Relaxed structures from a DFT study of As on In's site near the interface of HfO2 on In-terminated InAs(001)

They can include metastable forms and reference structures, such as a clean host or a free molecule. Learned potentials proposed many of the starting structures, and made any amorphous part.

A periodic cell (As41H2Hf42In47O95, charge -1, net moment 1 μB), relaxed in r2SCAN:
227
Lattice="12.2171 0 0 0 12.2171 0 -0.5656 0.4822 28.2393" pbc="T T T"
O 0.959 0.63 0.002
In 5.925 3.271 0.263
In 0 2.588 0.364
In 8.618 6.895 0.419
In 9.277 11.921 0.443
In 2.882 0.032 0.809
In 2.55 6.791 0.9
As 10.683 8.048 1.572
As 1.357 4.462 1.66
As 7.428 4.892 1.739
As 7.376 10.777 1.792
As 4.601 1.632 1.942
As 10.364 1.609 1.864
As 4.556 8.078 1.899
As 1.304 10.647 2.103
As 0.311 6.644 2.687
In 2.922 3.137 3.317
In 9.017 9.256 3.284
In 11.993 0.126 3.397
In 9.021 3.41 3.366
In 5.907 6.329 3.355
In 6.061 0.132 3.459
In 2.982 9.327 3.61
As 10.706 4.956 4.672
As 4.363 4.761 4.844
As 1.335 1.683 4.879
As 7.534 1.774 4.889
As 1.308 7.71 4.864
As 7.502 7.777 4.889
As 10.438 10.827 4.895
As 4.507 10.913 5.038
In 11.963 3.291 6.284
In 9.051 6.163 6.314
In 2.848 0.189 6.437
In 8.978 0.178 6.432
In 5.911 3.244 6.372
In 2.815 6.208 6.422
In 11.995 9.274 6.37
In 6.006 9.294 6.464
As 4.365 1.745 7.935
As 10.561 1.693 7.894
As 7.43 4.778 7.901
As 4.389 7.764 7.904
As 10.478 7.751 7.912
As 1.36 10.78 7.896
As 1.27 4.729 7.962
As 7.502 10.84 8.004
In 9.002 3.241 9.343
In 5.875 0.162 9.406
In -0.175 12.31 9.389
In 2.833 3.252 9.476
In 5.902 6.28 9.461
In 12.017 6.318 9.495
In 2.892 9.281 9.46
In 9.02 9.251 9.506
As 7.462 1.716 10.821
As 1.283 1.666 10.924
As 4.315 4.834 11.018
As 10.418 4.798 10.967
As 7.418 7.773 11.049
As 10.661 10.707 10.992
As 4.429 10.804 10.975
As 1.341 7.832 11.066
In 8.949 12.256 12.19
In 5.995 3.307 12.323
In 11.927 3.198 12.388
In 2.835 12.348 12.382
In 8.928 6.27 12.613
In 5.966 9.347 12.611
In 2.797 6.327 12.657
In -0.014 9.359 12.777
As 4.504 1.671 13.677
As 10.221 1.69 13.735
As 1.24 4.588 14.031
As 7.739 10.794 13.953
As 7.34 4.693 14.141
As 10.576 7.66 14.18
As 4.295 7.96 14.184
As 1.515 11.069 14.251
In 6.013 12.354 15.12
In 3.092 3.162 15.239
In 11.815 0.436 15.314
In 8.521 2.724 15.5
In 11.519 5.546 15.518
In 5.596 6.104 15.494
In 9.416 9.419 15.747
In 3.229 9.732 15.947
O 11.064 10.802 16.039
O 10.067 4.142 16.131
O 3.911 4.916 16.058
O 5.153 10.816 16.224
O 6.686 1.703 16.445
O 2.72 1.706 16.612
O -0.15 2.014 16.782
H 8.18 9.326 16.946
O 9.421 1.701 17.187
O 1.559 9.26 17.307
O 5.606 6.35 17.648
O 10.878 8.365 17.564
O 11.779 5.379 17.689
O 8.42 6.547 17.651
Hf -0.27 10.126 17.735
Hf 10.701 3.232 17.829
O 4.121 9.061 17.811
Hf 1.445 1.702 18.024
Hf 3.853 5.305 18.066
Hf 5.672 10.374 18.18
Hf 5.832 1.829 18.274
O 4.686 3.374 18.29
O 0.776 11.951 18.28
O 2.265 3.931 18.542
Hf 10.226 6.728 18.499
O 7.521 11.41 18.526
O 4.898 12.299 18.487
O 10.109 10.903 18.61
O 2.281 6.553 18.692
Hf 9.072 0.504 18.803
Hf 7.067 6.817 18.997
O 6.897 8.895 19.004
O 9.741 4.607 19.149
Hf 2.565 8.687 19.082
O 0.1 3.1 19.202
O 7.547 2.043 19.267
Hf 0.752 5.171 19.442
O 10.02 2.135 19.645
O 2.592 1.306 19.673
O 0.452 9.621 19.67
Hf 8.628 9.969 19.724
O 2.886 10.608 19.739
O 9.013 7.789 19.857
O 4.346 5.128 20.038
O 11.746 6.876 19.967
O 7.221 5.084 20.065
Hf 3.456 3.234 20.23
O 4.324 7.927 20.184
O 5.319 10.466 20.241
Hf 8.457 3.519 20.322
O 5.038 1.913 20.414
Hf 1.209 11.505 20.404
Hf 4.225 12.142 20.453
O 11.725 12.538 20.569
O 8.99 11.861 20.74
O 2.126 4.921 20.985
Hf 11.527 2.393 21.106
O 1.827 7.873 21.11
O 10.211 9.547 21.231
Hf -0.073 8.427 21.271
O -0.305 4.555 21.391
Hf 3.447 6.521 21.41
O 6.867 7.317 21.467
Hf 5.601 8.917 21.499
O 7.659 9.78 21.691
O 1.223 2.535 21.813
O 2.636 12.179 21.817
O 5.799 12.361 21.884
O 6.964 3.302 22.02
O 9.711 3.254 21.987
O 8.866 5.865 22.035
Hf 8.865 7.968 22.016
Hf 10.559 11.526 22.083
O 0.392 10.456 22.154
O 3.721 2.936 22.269
Hf 6.89 5.319 22.333
O 4.981 5.617 22.487
Hf 5.5 1.976 22.584
O 10.847 7.454 22.644
O 11.158 1.187 22.7
Hf 10.547 5.111 22.82
O 4.216 8.063 22.78
Hf 1.401 4.489 22.888
Hf 2.314 1.471 23.215
O 5.566 10.12 23.23
Hf 7.137 11.422 23.156
O 2.719 5.898 23.309
O 9.022 12.264 23.406
O 0.069 5.643 23.846
Hf 9.802 1.968 23.974
O 8.594 8.083 23.969
O 10.829 10.624 24.023
O 4.088 1.057 24.06
O 6.694 1.078 24.069
O 11.068 3.526 24.139
O 0.996 0.416 24.298
O 1.852 3.168 24.309
O 6.806 5.385 24.333
Hf 4.542 6.149 24.416
Hf 0.714 10.577 24.362
Hf 4.254 9.256 24.565
O 9.812 5.771 24.668
O 0.382 8.574 24.676
O 2.734 10.584 24.706
Hf 10.588 7.837 24.811
O 8.347 3.063 24.851
O 7.744 10.559 24.958
O 5.76 7.833 25.06
O 3.197 7.64 25.286
O 4.123 4.535 25.379
O 10.628 0.967 25.498
Hf 9.606 11.23 25.636
Hf 7.469 8.608 25.725
Hf 11.546 4.807 25.751
Hf 6.985 1.853 25.935
Hf 8.25 4.892 25.902
O 9.703 9.158 26.033
O 5.043 10.437 26.049
Hf 3.903 12.26 25.979
Hf 1.35 7.363 26.119
Hf 0.355 1.014 26.234
O 1.356 5.327 26.199
Hf 2.543 3.676 26.28
O 11.52 6.828 26.265
O 0.189 11.129 26.278
O 2.428 1.458 26.399
O 8.209 0.528 26.628
O 0.224 3.102 26.587
O 8.086 6.787 26.608
O 5.275 1.25 26.672
O 9.959 4.379 26.925
O 6.892 3.656 26.964
H 2.71 6.753 27.567
O 10.075 11.239 27.643
O 0.977 8.577 27.664
O 6.924 8.926 27.662
O 3.482 11.488 27.831
O 3.426 4.014 27.953
In -0.421 10.102 28.165
In 5.176 10.121 28.218

A periodic cell (As41H2Hf42In47O95, charge +1, net moment 1 μB), relaxed in r2SCAN:
227
Lattice="12.2171 0 0 0 12.2171 0 -0.5656 0.4822 28.2393" pbc="T T T"
In 11.887 2.599 0.162
In 6.034 3.28 0.3
In 8.691 6.921 0.444
In 9.221 11.837 0.435
H 2.639 3.701 0.516
In 2.872 0.181 0.631
In 2.012 6.742 1.259
As 1.472 4.161 1.39
As 4.358 7.856 1.718
As 10.697 8.219 1.693
As 7.455 4.95 1.765
As 7.283 10.746 1.783
As 10.269 1.554 1.861
As 4.594 1.676 1.917
As 1.374 10.763 2.027
As 12.153 6.75 3.072
In 8.945 3.368 3.332
In 5.819 6.329 3.322
In 6.005 0.141 3.434
In 11.964 0.127 3.354
In 2.906 3.11 3.361
In 8.913 9.343 3.353
In 3.013 9.352 3.465
As 10.597 4.879 4.745
As 4.283 4.798 4.84
As 1.292 1.667 4.863
As 7.445 1.802 4.89
As 7.407 7.791 4.86
As 1.208 7.926 4.851
As 10.375 10.91 4.9
As 4.466 10.897 4.999
In 11.994 3.267 6.338
In 8.965 6.246 6.333
In 2.812 0.176 6.421
In 8.906 0.237 6.445
In 5.835 3.279 6.385
In 2.701 6.262 6.368
In 11.888 9.4 6.439
In 5.953 9.311 6.476
As 4.312 1.747 7.919
As 10.506 1.726 7.903
As 7.381 4.801 7.889
As 4.3 7.787 7.868
As 10.429 7.783 7.917
As 1.322 10.825 7.925
As 1.236 4.777 7.964
As 7.454 10.863 7.995
In 5.829 0.18 9.412
In 8.956 3.278 9.359
In 5.829 6.303 9.441
In 11.995 12.349 9.415
In 2.801 3.27 9.473
In 11.962 6.343 9.514
In 2.845 9.297 9.476
In 8.962 9.277 9.521
As 7.424 1.732 10.814
As 1.247 1.699 10.927
As 4.281 4.845 11.014
As 10.377 4.818 10.977
As 7.36 7.783 11.032
As 10.623 10.719 10.99
As 4.389 10.819 10.973
As 1.3 7.844 11.069
In 8.915 12.274 12.189
In 5.966 3.322 12.327
In 11.891 3.219 12.404
In 2.796 12.365 12.383
In 8.879 6.293 12.615
In 5.925 9.357 12.612
In 2.76 6.335 12.662
In -0.046 9.372 12.788
As 4.477 1.677 13.671
As 10.198 1.691 13.739
As 7.703 10.804 13.942
As 1.217 4.597 14.041
As 7.322 4.695 14.142
As 10.542 7.668 14.177
As 4.269 7.959 14.183
As 1.494 11.073 14.253
In 5.98 12.357 15.122
In 3.072 3.164 15.24
In 11.795 0.433 15.318
In 8.508 2.724 15.508
In 11.493 5.555 15.523
In 5.578 6.105 15.491
In 9.382 9.443 15.724
In 3.221 9.727 15.953
O 11.046 10.797 16.045
O 10.056 4.138 16.141
O 3.902 4.91 16.064
O 5.139 10.81 16.232
O 6.68 1.699 16.443
O 2.729 1.704 16.618
O -0.148 2.006 16.786
H 8.178 9.323 16.951
O 9.421 1.689 17.189
O 1.561 9.255 17.312
O 5.607 6.34 17.65
O 10.885 8.348 17.578
O 11.779 5.369 17.695
O 8.422 6.532 17.661
Hf -0.28 10.106 17.731
Hf 10.702 3.221 17.83
O 4.125 9.042 17.82
Hf 1.45 1.693 18.024
Hf 3.858 5.297 18.068
Hf 5.673 10.358 18.182
Hf 5.835 1.817 18.274
O 4.691 3.365 18.307
O 0.779 11.941 18.285
O 2.272 3.918 18.549
Hf 10.226 6.715 18.507
O 7.524 11.395 18.533
O 4.905 12.285 18.496
O 10.112 10.888 18.624
O 2.286 6.542 18.703
Hf 9.074 0.491 18.801
Hf 7.066 6.805 18.998
O 6.903 8.879 19.006
Hf 2.569 8.676 19.083
O 0.102 3.091 19.21
O 9.743 4.592 19.161
O 7.55 2.031 19.266
Hf 0.76 5.16 19.438
O 10.024 2.118 19.65
O 2.593 1.289 19.679
O 0.456 9.612 19.673
Hf 8.628 9.958 19.728
O 2.896 10.592 19.745
O 9.015 7.774 19.873
O 4.353 5.124 20.047
O 11.748 6.859 19.978
O 7.229 5.076 20.09
Hf 3.47 3.224 20.224
O 4.326 7.922 20.212
Hf 8.464 3.499 20.323
O 5.332 10.45 20.253
O 5.046 1.898 20.424
Hf 1.215 11.5 20.383
Hf 4.235 12.125 20.456
O 11.72 12.523 20.574
O 8.986 11.847 20.751
O 2.137 4.909 20.991
Hf 11.533 2.373 21.105
O 1.828 7.858 21.125
O 10.211 9.532 21.247
Hf -0.07 8.409 21.263
O -0.291 4.546 21.408
Hf 3.451 6.509 21.419
O 6.87 7.308 21.488
Hf 5.601 8.906 21.521
O 7.659 9.766 21.71
O 1.229 2.526 21.813
O 2.641 12.159 21.821
O 5.797 12.346 21.902
O 9.723 3.234 21.996
O 6.976 3.285 22.03
Hf 8.867 7.956 22.019
O 8.878 5.85 22.056
Hf 10.56 11.51 22.079
O 0.397 10.451 22.161
O 3.726 2.918 22.275
Hf 6.902 5.305 22.323
O 4.995 5.604 22.501
Hf 5.511 1.968 22.588
O 11.186 1.165 22.715
O 10.852 7.436 22.661
Hf 10.564 5.1 22.82
O 4.218 8.036 22.822
Hf 1.419 4.466 22.88
Hf 2.332 1.454 23.188
Hf 7.143 11.404 23.154
O 2.723 5.892 23.329
O 5.567 10.106 23.257
O 9.029 12.251 23.419
O 0.102 5.633 23.869
Hf 9.814 1.959 23.957
O 8.593 8.052 23.986
O 10.837 10.608 24.036
O 4.078 1.044 24.094
O 6.699 1.069 24.076
O 11.087 3.519 24.137
O 1.865 3.147 24.317
Hf 0.728 10.581 24.323
O 1.053 12.616 24.324
O 6.848 5.361 24.35
Hf 4.557 6.124 24.42
Hf 4.271 9.217 24.589
O 9.834 5.741 24.693
O 0.377 8.565 24.671
O 2.732 10.514 24.72
Hf 10.563 7.817 24.809
O 8.374 3.045 24.866
O 7.753 10.534 24.962
O 5.785 7.803 25.084
O 4.158 4.454 25.286
O 3.238 7.589 25.413
O 10.632 0.958 25.503
Hf 9.609 11.21 25.634
Hf 11.611 4.805 25.729
Hf 7.484 8.593 25.747
Hf 7.001 1.831 25.938
Hf 8.253 4.884 25.876
O 9.701 9.135 26.045
Hf 3.928 12.234 25.98
Hf 1.317 7.394 26.052
O 5.057 10.415 26.063
Hf 0.343 1.03 26.214
Hf 2.589 3.667 26.243
O 1.443 5.383 26.268
O 11.523 6.814 26.264
O 0.215 11.106 26.276
O 2.449 1.447 26.526
O 0.286 3.114 26.532
O 8.222 0.5 26.626
O 8.135 6.765 26.646
O 5.303 1.207 26.688
O 10.04 4.301 26.949
O 6.949 3.637 26.979
O 1.043 8.4 27.742
O 6.95 8.911 27.697
O 10.062 11.179 27.659
O 3.599 4.059 27.844
O 3.467 11.461 27.827
In -0.336 10.174 28.148
O 0.237 1.127 28.2
In 5.113 10.055 28.212

A periodic cell (As41H2Hf42In47O95, charge -1, net moment 1 μB), relaxed in r2SCAN:
227
Lattice="12.2171 0 0 0 12.2171 0 -0.5656 0.4822 28.2393" pbc="T T T"
O 0.889 0.707 0.036
In 12.044 2.722 0.243
In 5.887 3.248 0.21
In 8.579 6.903 0.405
In 9.273 11.888 0.439
In 2.848 0.075 0.762
In 2.711 6.514 0.788
As 10.624 7.957 1.606
As 7.356 4.906 1.692
As 10.369 1.596 1.839
As 1.19 4.574 1.754
As 7.339 10.787 1.774
As 4.573 1.652 1.919
As 4.506 8.02 1.863
As 1.285 10.652 2.041
In 8.894 3.334 3.222
As 11.995 6.244 3.203
In 9.019 9.293 3.236
In 2.921 3.212 3.263
In 6.005 0.125 3.444
In 12.001 0.121 3.371
In 5.894 6.337 3.367
In 2.891 9.26 3.533
As 10.549 4.792 4.74
As 1.373 1.687 4.8
As 4.35 4.787 4.845
As 7.493 7.83 4.838
As 7.497 1.766 4.87
As 1.282 7.67 4.911
As 10.443 10.838 4.871
As 4.443 10.85 4.963
In -0.123 3.244 6.314
In 9.015 6.303 6.338
In 2.871 0.187 6.393
In 8.982 0.191 6.406
In 5.902 3.258 6.362
In 5.992 9.328 6.44
In 12.02 9.315 6.371
In 2.853 6.251 6.464
As 4.366 1.745 7.905
As 10.562 1.722 7.856
As 7.453 4.795 7.858
As 4.423 7.797 7.92
As 10.507 7.795 7.915
As 1.376 10.819 7.883
As 1.299 4.754 7.969
As 7.495 10.865 7.969
In 9.018 3.269 9.332
In 5.877 0.177 9.396
In -0.176 12.337 9.374
In 2.852 3.246 9.478
In 5.93 6.288 9.459
In 12.02 6.328 9.508
In 2.893 9.304 9.46
In 9.007 9.285 9.498
As 7.468 1.74 10.794
As 1.288 1.675 10.916
As 4.335 4.839 10.998
As 10.423 4.812 10.969
As 7.432 7.788 11.042
As 10.664 10.729 10.963
As 4.434 10.825 10.97
As 1.346 7.848 11.057
In 8.971 12.291 12.163
In 6.017 3.329 12.321
In 11.938 3.209 12.392
In 2.836 12.359 12.39
In 2.81 6.335 12.646
In 8.934 6.289 12.626
In 5.957 9.344 12.604
In -0.015 9.38 12.774
As 4.512 1.692 13.665
As 10.229 1.702 13.739
As 7.73 10.828 13.91
As 1.243 4.609 14.032
As 7.351 4.701 14.152
As 10.584 7.68 14.186
As 4.295 7.968 14.191
As 1.524 11.077 14.263
In 6.01 12.37 15.115
In 3.086 3.168 15.231
In 11.829 0.444 15.311
In 8.518 2.717 15.505
In 11.503 5.545 15.525
In 5.596 6.108 15.496
In 9.379 9.486 15.67
In 3.24 9.749 15.947
O 11.055 10.816 16.049
O 3.913 4.913 16.072
O 10.053 4.137 16.153
O 5.191 10.819 16.231
O 6.681 1.698 16.461
O 2.735 1.716 16.62
O -0.143 2.023 16.791
H 8.228 9.34 16.95
O 9.428 1.683 17.197
O 1.561 9.262 17.317
O 10.902 8.354 17.598
O 11.778 5.365 17.709
O 5.606 6.349 17.663
O 8.423 6.538 17.664
Hf -0.279 10.112 17.73
Hf 10.701 3.223 17.837
O 4.124 9.071 17.818
Hf 1.453 1.701 18.026
Hf 3.859 5.302 18.073
Hf 5.682 10.373 18.18
Hf 5.832 1.823 18.282
O 4.691 3.373 18.312
O 0.783 11.953 18.293
Hf 10.231 6.722 18.505
O 7.527 11.404 18.541
O 4.897 12.294 18.498
O 2.269 3.925 18.555
O 10.117 10.902 18.63
O 2.284 6.548 18.702
Hf 9.077 0.499 18.811
Hf 7.068 6.81 19.004
O 6.902 8.888 19.01
Hf 2.566 8.686 19.077
O 0.102 3.089 19.217
O 9.738 4.596 19.167
O 7.547 2.035 19.277
Hf 0.755 5.163 19.445
O 2.592 1.3 19.684
O 10.019 2.126 19.658
O 0.452 9.624 19.678
Hf 8.635 9.962 19.725
O 2.89 10.598 19.759
O 9.017 7.783 19.868
O 11.748 6.866 19.983
O 4.35 5.126 20.055
O 7.219 5.077 20.084
Hf 3.461 3.232 20.235
O 4.331 7.917 20.183
O 5.327 10.464 20.248
Hf 8.457 3.509 20.33
O 5.037 1.906 20.43
Hf 1.209 11.508 20.395
Hf 4.225 12.134 20.46
O 11.714 12.529 20.578
O 8.982 11.852 20.763
O 2.129 4.918 20.995
Hf 11.526 2.383 21.111
O 1.83 7.868 21.116
O 10.213 9.541 21.242
Hf -0.068 8.423 21.268
O -0.303 4.545 21.395
Hf 3.448 6.521 21.412
O 6.869 7.31 21.473
Hf 5.603 8.911 21.493
O 7.664 9.769 21.697
O 1.22 2.529 21.826
O 2.633 12.178 21.827
O 5.798 12.357 21.894
O 9.712 3.241 21.999
O 6.96 3.297 22.036
O 8.867 5.857 22.045
Hf 8.867 7.962 22.013
Hf 10.562 11.516 22.087
O 0.39 10.458 22.169
O 3.718 2.934 22.28
Hf 6.89 5.314 22.335
O 4.985 5.626 22.515
Hf 5.495 1.974 22.59
O 11.177 1.172 22.715
O 10.847 7.45 22.652
Hf 10.55 5.105 22.812
O 4.207 8.074 22.772
Hf 1.405 4.477 22.886
Hf 7.148 11.416 23.139
Hf 2.307 1.461 23.22
O 5.577 10.118 23.228
O 2.719 5.893 23.322
O 9.029 12.263 23.429
O 0.075 5.647 23.837
Hf 9.827 1.955 23.985
O 8.594 8.063 23.973
O 10.829 10.617 24.042
O 4.077 1.06 24.082
O 6.69 1.071 24.075
O 11.091 3.52 24.128
O 1.006 0.422 24.34
O 1.872 3.169 24.317
O 6.843 5.356 24.348
Hf 4.517 6.149 24.432
Hf 0.715 10.588 24.365
Hf 4.254 9.264 24.549
O 9.818 5.746 24.68
O 0.379 8.583 24.697
O 2.733 10.585 24.7
Hf 10.584 7.834 24.806
O 8.375 3.041 24.877
O 7.744 10.541 24.948
O 5.752 7.823 25.049
O 3.187 7.657 25.271
O 4.126 4.538 25.419
O 10.632 0.957 25.527
Hf 9.597 11.213 25.641
Hf 11.572 4.812 25.72
Hf 7.462 8.594 25.711
Hf 6.992 1.835 25.933
Hf 8.246 4.884 25.888
O 9.697 9.143 26.039
O 5.037 10.45 26.04
Hf 3.906 12.263 25.985
Hf 1.344 7.369 26.107
O 1.36 5.338 26.188
Hf 0.34 0.991 26.289
Hf 2.527 3.665 26.291
O 11.517 6.824 26.255
O 0.212 11.101 26.314
O 2.419 1.451 26.469
O 8.205 0.501 26.628
O 0.255 3.116 26.563
O 8.083 6.772 26.605
O 5.269 1.272 26.682
O 6.898 3.649 26.96
O 10.016 4.341 26.96
H 2.861 6.701 27.437
O 6.888 8.915 27.64
O 0.996 8.445 27.749
O 10.074 11.197 27.652
O 3.476 11.488 27.837
O 3.363 4.065 27.987
In -0.44 10.004 28.168
In 5.148 10.109 28.209

A periodic cell (As41H2Hf42In47O95, charge -2), relaxed in r2SCAN:
227
Lattice="12.2171 0 0 0 12.2171 0 -0.5656 0.4822 28.2393" pbc="T T T"
O 0.911 0.701 0.04
In 5.885 3.244 0.212
In 12.076 2.708 0.261
In 8.569 6.901 0.407
In 9.278 11.889 0.434
In 2.854 0.056 0.786
In 2.723 6.506 0.783
As 10.616 7.958 1.595
As 1.206 4.566 1.746
As 7.347 4.909 1.685
As 10.372 1.595 1.83
As 7.342 10.792 1.766
As 4.579 1.646 1.919
As 4.505 8.021 1.861
As 1.279 10.638 2.046
In 8.903 3.345 3.209
As 12.01 6.255 3.174
In 9.02 9.298 3.235
In 2.929 3.207 3.268
In 6.017 0.127 3.448
In 11.999 0.119 3.372
In 5.893 6.341 3.369
In 2.889 9.252 3.542
As 10.563 4.811 4.706
As 1.374 1.685 4.791
As 4.351 4.79 4.844
As 7.495 7.832 4.83
As 7.509 1.777 4.858
As 1.284 7.67 4.918
As 10.445 10.837 4.87
As 4.444 10.85 4.952
In -0.118 3.262 6.296
In 9.03 6.307 6.325
In 2.876 0.188 6.385
In 8.983 0.197 6.402
In 5.909 3.26 6.358
In 5.993 9.333 6.433
In 12.026 9.316 6.378
In 2.854 6.254 6.473
As 10.566 1.739 7.834
As 7.466 4.8 7.84
As 4.373 1.745 7.893
As 4.429 7.805 7.914
As 10.506 7.799 7.912
As 1.383 10.826 7.876
As 1.304 4.749 7.966
As 7.492 10.873 7.955
In 9.025 3.278 9.326
In 5.879 0.18 9.392
In 5.938 6.287 9.448
In -0.179 12.349 9.358
In 2.863 3.243 9.475
In -0.19 6.333 9.503
In 2.891 9.303 9.461
In 9.003 9.298 9.49
As 7.471 1.749 10.782
As 1.292 1.674 10.908
As 10.665 10.741 10.941
As 4.346 4.839 10.985
As 10.429 4.818 10.965
As 7.434 7.792 11.031
As 4.433 10.829 10.966
As 1.344 7.853 11.058
In 8.989 12.312 12.143
In 6.033 3.345 12.318
In 11.947 3.214 12.389
In 2.834 12.36 12.395
In 2.818 6.334 12.637
In 8.937 6.297 12.627
In 5.949 9.336 12.597
In -0.023 9.396 12.771
As 4.517 1.703 13.655
As 10.234 1.71 13.743
As 7.723 10.849 13.876
As 1.238 4.623 14.034
As 7.359 4.704 14.162
As 10.586 7.693 14.187
As 4.291 7.973 14.2
As 1.531 11.079 14.277
In 6.012 12.38 15.108
In 3.077 3.169 15.216
In 11.841 0.451 15.306
In 8.511 2.705 15.508
In 11.477 5.539 15.527
In 5.593 6.107 15.493
In 9.357 9.53 15.614
In 3.252 9.765 15.945
O 3.912 4.906 16.081
O 11.047 10.83 16.059
O 10.027 4.13 16.18
O 5.229 10.822 16.24
O 6.676 1.691 16.478
O 2.741 1.725 16.625
O -0.141 2.035 16.798
H 8.261 9.358 16.947
O 9.433 1.664 17.209
O 1.559 9.263 17.326
O 10.915 8.349 17.625
O 11.771 5.353 17.728
O 5.601 6.346 17.674
O 8.422 6.533 17.674
Hf -0.286 10.107 17.727
Hf 10.696 3.215 17.846
O 4.124 9.081 17.825
Hf 1.456 1.707 18.026
Hf 3.859 5.296 18.074
Hf 5.69 10.372 18.181
Hf 5.829 1.819 18.29
O 4.689 3.37 18.326
O 0.785 11.958 18.301
Hf 10.233 6.716 18.509
O 4.894 12.289 18.506
O 2.265 3.92 18.563
O 10.12 10.904 18.649
O 7.53 11.402 18.56
O 2.284 6.545 18.709
Hf 9.078 0.496 18.822
Hf 7.065 6.805 19.008
O 6.906 8.883 19.014
Hf 2.563 8.687 19.074
O 0.1 3.085 19.231
O 9.734 4.591 19.186
O 7.543 2.032 19.287
Hf 0.751 5.159 19.448
O 2.588 1.295 19.689
O 10.015 2.122 19.673
O 0.449 9.629 19.684
Hf 8.639 9.956 19.728
O 2.89 10.591 19.773
O 9.019 7.779 19.876
O 11.749 6.862 19.994
O 4.346 5.121 20.063
O 7.213 5.072 20.092
Hf 3.457 3.231 20.243
O 4.334 7.911 20.185
Hf 8.454 3.506 20.34
O 5.329 10.46 20.254
O 5.031 1.902 20.44
Hf 1.208 11.514 20.388
Hf 4.224 12.127 20.466
O 11.709 12.527 20.588
O 8.976 11.846 20.785
O 2.126 4.916 21.002
Hf 11.524 2.383 21.119
O 1.83 7.87 21.12
Hf -0.067 8.424 21.268
O 10.213 9.538 21.251
O -0.305 4.542 21.406
Hf 3.445 6.52 21.412
O 6.868 7.305 21.478
Hf 5.602 8.907 21.494
O 7.664 9.76 21.701
O 1.221 2.528 21.83
O 2.632 12.18 21.832
O 5.803 12.354 21.894
O 9.71 3.239 22.011
O 6.956 3.295 22.044
O 8.865 5.852 22.05
Hf 8.867 7.956 22.015
Hf 10.565 11.514 22.094
O 0.391 10.459 22.174
O 3.718 2.937 22.288
Hf 6.886 5.312 22.338
O 4.981 5.628 22.517
Hf 5.492 1.969 22.593
O 11.178 1.171 22.724
O 10.846 7.446 22.655
Hf 10.549 5.103 22.818
O 4.205 8.076 22.774
Hf 1.403 4.478 22.892
Hf 7.156 11.411 23.128
Hf 2.307 1.46 23.224
O 5.58 10.118 23.228
O 2.716 5.895 23.326
O 9.034 12.259 23.446
O 0.073 5.648 23.846
Hf 9.831 1.953 23.995
O 8.594 8.059 23.976
O 10.832 10.612 24.047
O 4.08 1.057 24.081
O 6.692 1.068 24.073
O 11.093 3.52 24.136
O 1.005 0.419 24.341
O 1.87 3.17 24.319
O 6.837 5.355 24.35
Hf 4.515 6.149 24.433
Hf 0.718 10.584 24.365
Hf 4.256 9.265 24.549
O 9.816 5.746 24.682
O 0.38 8.58 24.696
O 2.736 10.586 24.698
Hf 10.584 7.832 24.808
O 8.373 3.041 24.876
O 7.743 10.537 24.944
O 5.751 7.822 25.049
O 3.187 7.659 25.271
O 4.122 4.539 25.419
O 10.638 0.956 25.534
Hf 9.595 11.212 25.637
Hf 11.565 4.81 25.729
Hf 7.462 8.593 25.711
Hf 6.991 1.833 25.929
Hf 8.244 4.882 25.893
O 9.695 9.141 26.039
O 5.037 10.449 26.04
Hf 3.905 12.26 25.986
Hf 1.344 7.365 26.107
O 1.355 5.334 26.196
Hf 0.347 0.983 26.293
Hf 2.524 3.662 26.292
O 11.515 6.825 26.258
O 0.222 11.096 26.316
O 2.422 1.453 26.454
O 8.206 0.499 26.621
O 0.252 3.11 26.565
O 8.08 6.771 26.604
O 5.27 1.267 26.681
O 6.895 3.645 26.957
O 10.006 4.344 26.958
H 2.869 6.701 27.428
O 6.886 8.916 27.637
O 10.079 11.199 27.646
O 1 8.441 27.746
O 3.472 11.488 27.834
O 3.362 4.063 27.986
In -0.441 9.995 28.171
In 5.147 10.107 28.211
